First-principles data

According to PBEsol + Landauer transport, N at the Σ11 (113)[1-10] symmetric tilt grain boundary in fcc Ir (interstitial, 2.72 solute atoms per nm²) (remark: the same calculation in r2SCAN missed its lab check on pure metals' clean boundaries; may not be converged) has a ΔγGB (specific resistance change from the clean GB) of 0.080 fΩ m², an area-specific resistance of 0.358 fΩ m², a mean electron reflection probability of 42.3 % and a Landauer conductance per unit area of 1.181 ×10¹⁵ S/m².

According to r2SCAN + Landauer transport, P at the (114)[1-10] Σ9 STGB of bcc Mo (solute in place of Mo, solute density per area 2.37 nm⁻²) (remark: this method missed its lab check on pure metals' clean boundaries; the functionals differ widely on the added resistance; may not be converged) has a ΔγGB (specific resistance change from the clean GB) of -0.034 fΩ m², an area-specific resistance of 0.857 fΩ m², a mean electron reflection probability of 51.3 % and a Landauer conductance per unit area of 0.5987 ×10¹⁵ S/m².

At the r2SCAN + Landauer transport level, the Ni-substituted Σ5 (310)[001] STGB (Al site) of CsCl-type NiAl (solute coverage 1.29 atoms/nm²) (remark: this method missed its lab check on pure metals' clean boundaries; may not be converged) shows a ΔγGB (specific resistance change from the clean GB) of -0.017 fΩ m², an area-specific resistance of 0.557 fΩ m², a mean electron reflection probability of 35.8 % and a Landauer conductance per unit area of 0.6426 ×10¹⁵ S/m².

At the r2SCAN + Landauer transport level, an interstitial O atom at the asymmetric 53° (12 -10 -2 3)/(-4 -6 10 13) GB in hcp Ru (site no. 100 of 161 in order of increasing energy from a machine-learning potential, 0.77 solutes per nm²) (remark: this method missed its lab check on pure metals' clean boundaries) shows a ΔγGB (specific resistance change from the clean GB) of 0.068 fΩ m², an area-specific resistance of 0.854 fΩ m², a mean electron reflection probability for incidence from the (12 -10 -2 3) grain of 54.1 %, a mean electron reflection probability for incidence from the (-4 -6 10 13) grain of 61.0 % and a Landauer conductance per unit area of 0.6733 ×10¹⁵ S/m².

According to PBEsol + Landauer transport, silver at a Σ5 coincidence-site-lattice symmetric tilt boundary in fcc Cu, (310) plane and [001] tilt axis (solute in place of Cu, solute density per area 2.47 nm⁻²) (remark: the same calculation in r2SCAN missed its lab check on pure metals' clean boundaries) has a ΔγGB (specific resistance change from the clean GB) of 0.015 fΩ m², an area-specific resistance of 0.167 fΩ m², a mean electron reflection probability of 16.1 % and a Landauer conductance per unit area of 0.9630 ×10¹⁵ S/m².

According to LAK + Landauer transport, H at the [1-10]-tilt Σ11 (113) symmetric grain boundary in fcc Rh (interstitial, 1.19 solute atoms/nm²) (remark: the same calculation in r2SCAN missed its lab check on pure metals' clean boundaries; may not be converged) has a ΔγGB (specific resistance change from the clean GB) of 0.005 fΩ m², an area-specific resistance of 0.191 fΩ m², a mean electron reflection probability of 31.2 % and a Landauer conductance per unit area of 1.637 ×10¹⁵ S/m².

At the PBEsol + Landauer transport level, Σ3 (111)[1-10] symmetric tilt grain boundary of CsCl-structured RuAl with substitutional S on Ru sites (solute coverage 3.24 atoms/nm²) (remark: the same calculation in r2SCAN missed its lab check on pure metals' clean boundaries; may not be converged) shows a ΔγGB (specific resistance change from the clean GB) of 0.53 fΩ m², an area-specific resistance of 2.03 fΩ m², a mean electron reflection probability of 73.7 % and a Landauer conductance per unit area of 0.3639 ×10¹⁵ S/m².

According to LAK + Landauer transport, Ti on Si sites of the (131) twin boundary in the C54 polymorph of TiSi2 (2.74 solute atoms per nm², with a the shortest axis and c the longest) (remark: the same calculation in r2SCAN missed its lab check on pure metals' clean boundaries; may not be converged) has a ΔγGB (specific resistance change from the clean GB) of 0.8 fΩ m², an area-specific resistance of 2.71 fΩ m², a mean electron reflection probability of 63.0 % and a Landauer conductance per unit area of 0.2324 ×10¹⁵ S/m².